First-principles data

formula; space group; measured; theory; ρ_calc [g/cm³]; energy relative to competing phases [meV atom⁻¹]; atomization energy per atom [eV atom⁻¹]
lead(IV) fluoride; I4/mmm; density = 6.7 g/cm³, cohesive energy = 3.02 eV per atom (heats of formation); r2SCAN+rVV10; 6.66; 33; 3.40